Computed values

triclinic C10H10Br2N2 in No. 2
functional: SevenNet-0+D3(BJ) (machine-learned potential)
lowest optical phonon at the zone centre (negative if imaginary): 62.98 cm⁻¹

C2As2F12N2Te4 in P21/c, at 4 GPa
functional: r²SCAN+D3(BJ)
lowest optical phonon at the zone centre (negative if imaginary): 24.72 cm⁻¹

monoclinic Si6H22N2O6P2 in No. 14
functional: MACE-MPA-0+D3(BJ) (machine-learned potential)
remark: doubtful: it relaxed to a cell whose proportions differ from the given one's by over 8%
lowest optical phonon at the zone centre (negative if imaginary): 24.93 cm⁻¹

Y3Tl in Pm-3m
functional: r2SCAN
lowest optical phonon at the zone centre (negative if imaginary): 81.76 cm⁻¹

tetragonal Ni5FeCo4 in No. 123
functional: SevenNet-l3i5 (machine-learned potential)
lowest optical phonon at the zone centre (negative if imaginary): 98.78 cm⁻¹

tetragonal ScPt2Cd in No. 123
functional: PET-MAD-S 1.6 (machine-learned potential)
lowest optical phonon at the zone centre (negative if imaginary): 78.56 cm⁻¹

cubic ReFeRhGe in No. 216
functional: HSE06
remark: doubtful
lowest optical phonon at the zone centre (negative if imaginary): 125.5 cm⁻¹

rhombohedral Ag2IrCl6 in No. 148
functional: LDA
lowest optical phonon at the zone centre (negative if imaginary): 35.32 cm⁻¹